Calculated properties

1. otherwise H-covered Si(110), reaction PH2* + H* → PH* + H2(g) (elimination from an adsorbed fragment; the group's H leaves with the other site's H) at two bonded surface atoms (Ge-PH2 and Ge-H), 1.25 nm² cell: r2SCAN+rVV10 change in the slab's outward dipole per supercell on going from the initial surface to the saddle point -0.09 e Å, Hirshfeld charge on the reacting Ge atom in the transition state 0.06 e, Hirshfeld charge on the reacting P atom in the transition state 0.01 e
2. amorphous SiO2 with 4.1 OH per nm², reaction O-H* + O-La(OH)2* → (O)2La(OH)* + H2O (condensation; following O-H* + LaCp3 → O-La(C5H5)2* + CpH and then O-La(C5H5)2* + H2O → O-La(C5H5)(OH)* + CpH and then O-La(C5H5)(OH)* + H2O → O-La(OH)2* + CpH; the grafted La is bonded to two O and three OH of the surface), 1.45 nm² cell: r2SCAN+rVV10 (remark: one patch of a glass that a learned potential made; other bonds change too) change in the slab's outward dipole per supercell on going from the initial surface to the saddle point 0.16 e Å, highest occupied level of the slab relative to the vacuum level after the reaction and removal of any gaseous product -7.07 eV, lowest unoccupied energy level of the product slab with respect to vacuum, without any gaseous by-product -1.57 eV, reaction-induced change in the cell's outward surface dipole, with any gaseous byproduct removed, relative to the surface before the step 0.25 e Å
3. β-Si3N4(0001) with 6.0 NH2 and 6.0 NH per nm², reaction N-H* + Cu(hfac)(vtms) → N-Cu(vtms)* + Hhfac (first ligand exchange; vtms = vinyltrimethylsilane), 1.50 nm² cell: r2SCAN+rVV10 reaction-induced change in the cell's outward surface dipole, with any gaseous byproduct removed, relative to the surface before the step 0.11 e Å
4. Ge(110), with one F on each top Ge atom, etch step (*Ge)(*GeF)2GeF + HF(g) → (*GeF)2GeF2 + *GeH (HF breaking the Ge-Ge back bond), 1.36 nm² cell: r2SCAN+rVV10 μ$_⊥$(TS) − μ$_⊥$(initial surface) per cell, positive toward the vacuum 0.32 e Å, Hirshfeld charge on the reacting F atom at the transition state -0.08 e, Hirshfeld charge on the reacting H atom at the transition state 0.15 e, outward supercell dipole with surface-bound products minus that of the starting surface 0.01 e Å